A nearest-neighbor F_O–F_O pair in quartz (silicon(IV) oxide) (P3_221) (charge +1, spin 1/2, about C1 symmetry, nucleus: O with 2 Si at 1.60 to 1.63 Å, 1.6 Å from the atom with the most spin) was studied in r2SCAN on HSE06 geometries (remark: this charge is never the stable one), where its oxygen-17 quadrupole coupling constant (QCC) equals -5.62 MHz and its site spin magnetisation (Voronoi-cell integration) equals 0.031 electrons.

Within DD-PBE0 on HSE06 geometries, a nearest-neighbor Ga_Zn–O_i pair in InGaZnO4 (indium gallium zinc oxide) (P2/m) (Ga and Zn ordered in rows, charge 0, spin 1/2, about C1 symmetry, nucleus: O with 2 Ga at 1.81 to 1.88 Å, part of the defect and with the most spin) (remark: this charge is never the stable one; the sign means little, as η is near 1) is found to have an oxygen-17 quadrupole coupling constant (QCC) of -9.11 MHz.